DFT results

[r2SCAN on HSE06 geometries] monoclinic HfO2, Ru substituting for Hf, charge -3, spin 1/2, about C1 symmetry, nucleus: O with 3 Hf at 2.04 to 2.20 Å and 1 Ru at 2.06 Å, 2.06 Å from the atom with the most spin (remark: this charge is never the stable one; in a test radical the isotropic part was over 25% off the all-electron value): a_iso(¹⁷O) = 1.70 MHz, uniaxial hyperfine constant b of the oxygen-17 nucleus (A∥ = a + 2b) = -0.85 MHz
[PBEsol on HSE06 geometries] InGaZnO4 in P2/m, No. 10, Ga antisite on the Zn site adjacent to an In vacancy defect, Ga and Zn ordered in rows, charge -1, spin 1/2, on the In site with 6 O at a mean 2.19 Å, about Cs symmetry, nucleus: O with 1 Zn at 2.02 Å and 2 In at 2.22 to 2.23 Å, with the most spin: a_iso(¹⁷O) = -20.7 MHz, uniaxial hyperfine constant b of the oxygen-17 nucleus (A∥ = a + 2b) = -82.4 MHz, eQV_zz/h at the ¹⁷O nucleus = -7.92 MHz, local spin population from Voronoi analysis = 0.578 electrons
[DD-PBE0 on HSE06 geometries] HfZrO4 in Pc, Cu on Hf's site, polar orthorhombic phase, Hf and Zr in alternate (001) planes, charge -1, spin 1, about C1 symmetry, nucleus: O with 1 Cu at 2.01 Å, 1 Hf at 2.04 Å and 1 Zr at 2.16 Å, 2.01 Å from the atom with the most spin, mean of 2 alike: a_iso(¹⁷O) = -26.8 MHz, uniaxial hyperfine constant b of the oxygen-17 nucleus (A∥ = a + 2b) = -13.4 MHz, eQV_zz/h at the ¹⁷O nucleus = -4.62 MHz, local spin population from Voronoi analysis = 0.166 electrons
[r2SCAN on HSE06 geometries] alpha-quartz SiO2 in P3221, No. 154, O interstitial adjacent to an O interstitial, charge +1, spin 1/2, about C2 symmetry, nucleus: O with 2 Si at 1.64 Å, 2.08 Å from the atom with the most spin, mean of 2 alike (remark: in a test radical the isotropic part was over 25% off the all-electron value): a_iso(¹⁷O) = 2.27 MHz, uniaxial hyperfine constant b of the oxygen-17 nucleus (A∥ = a + 2b) = 3.32 MHz
[HSE06] zincite (ZnO), As substituting for Zn, charge +2, spin 1/2, about C3v symmetry, nucleus: O with 1 As at 1.79 Å and 3 Zn at 2.16 Å, 1.79 Å from the atom with the most spin (remark: this charge is never the stable one): a_iso(¹⁷O) = -77.8 MHz, uniaxial hyperfine constant b of the oxygen-17 nucleus (A∥ = a + 2b) = -11.4 MHz, eQV_zz/h at the ¹⁷O nucleus = -6.30 MHz, asymmetry parameter η = 0.00, local spin population from Voronoi analysis = 0.064 electrons, atomic s spin population ρs (PAW sphere) = 0.009 electrons
[DD-PBE0 on HSE06 geometries] bixbyite In2O3 in Ia-3, No. 206, Cu substituting for In, charge +1, spin 3/2, on the In site with 6 O at a mean 2.18 Å, about C1 symmetry, nucleus: O with 1 Cu at 2.05 Å and 3 In at 2.17 to 2.22 Å, 2.05 Å from the atom with the most spin (remark: the ground state is unsure): a_iso(¹⁷O) = -15.6 MHz, uniaxial hyperfine constant b of the oxygen-17 nucleus (A∥ = a + 2b) = -9.54 MHz, eQV_zz/h at the ¹⁷O nucleus = -3.36 MHz, local spin population from Voronoi analysis = 0.166 electrons
[HSE06] 4H-SiC, As substituting for Si adjacent to an O interstitial, 4H polytype, charge 0, spin 1/2, on the quasi-cubic site of Si, about C1 symmetry, nucleus: O with 1 C at 1.38 Å and 2 Si at 1.63 to 2.06 Å, part of the defect, 1.63 Å from the atom with the most spin (remark: this charge is never the stable one; probably depends on the cell's size): a_iso(¹⁷O) = -41.1 MHz, uniaxial hyperfine constant b of the oxygen-17 nucleus (A∥ = a + 2b) = -0.42 MHz, eQV_zz/h at the ¹⁷O nucleus = -9.13 MHz, asymmetry parameter η = 0.34, local spin population from Voronoi analysis = 0.010 electrons, atomic s spin population ρs (PAW sphere) = 0.004 electrons
[PBEsol on HSE06 geometries] zircon-type HfSiO4, Si antisite on the Hf site, charge -1, spin 1/2, about C1 symmetry, nucleus: O with 1 Si at 1.60 Å and 1 Hf at 2.15 Å, 2.41 Å from the atom with the most spin: a_iso(¹⁷O) = -88.6 MHz, uniaxial hyperfine constant b of the oxygen-17 nucleus (A∥ = a + 2b) = -7.99 MHz, eQV_zz/h at the ¹⁷O nucleus = 2.54 MHz, local spin population from Voronoi analysis = 0.068 electrons
[DD-PBE0 on HSE06 geometries] rutile TiO2, Ti vacancy defect, charge -1, spin 1/2, about C1 symmetry, nucleus: O with 3 Ti at 1.89 to 2.03 Å, 2.46 Å from the atom with the most spin (remark: this charge is never the stable one; the state is in doubt): a_iso(¹⁷O) = -10.3 MHz, uniaxial hyperfine constant b of the oxygen-17 nucleus (A∥ = a + 2b) = -5.92 MHz, local spin population from Voronoi analysis = 0.034 electrons
[HSE06] α-Al2O3 in R-3c, C on O's site next to interstitial H, charge 0, spin 1/2, about C1 symmetry, nucleus: O with 4 Al at 1.84 to 2.04 Å, 2.59 Å from the atom with the most spin: a_iso(¹⁷O) = -24.1 MHz, uniaxial hyperfine constant b of the oxygen-17 nucleus (A∥ = a + 2b) = -6.97 MHz, eQV_zz/h at the ¹⁷O nucleus = 2.15 MHz, asymmetry parameter η = 0.46, local spin population from Voronoi analysis = 0.041 electrons, atomic s spin population ρs (PAW sphere) = 0.003 electrons
[r2SCAN on HSE06 geometries] hexagonal GeO2, N substituting for O, charge 0, spin 1/2, about C1 symmetry, nucleus: O with 2 Ge at 1.74 Å, 2.96 Å from the atom with the most spin (remark: in a test radical the isotropic part was over 25% off the all-electron value): a_iso(¹⁷O) = -4.62 MHz, uniaxial hyperfine constant b of the oxygen-17 nucleus (A∥ = a + 2b) = -1.56 MHz
[HSE06] monoclinic ZrO2, La substituting for Zr, charge +2, spin 3/2, about C1 symmetry, nucleus: O with 3 Zr at 2.16 to 2.30 Å and 1 O at 2.39 Å, with the most spin (remark: a lower, rearranged state exists): a_iso(¹⁷O) = -14.7 MHz, uniaxial hyperfine constant b of the oxygen-17 nucleus (A∥ = a + 2b) = -40.6 MHz, eQV_zz/h at the ¹⁷O nucleus = -14.4 MHz, asymmetry parameter η = 0.17, local spin population from Voronoi analysis = 0.824 electrons, atomic s spin population ρs (PAW sphere) = 0.012 electrons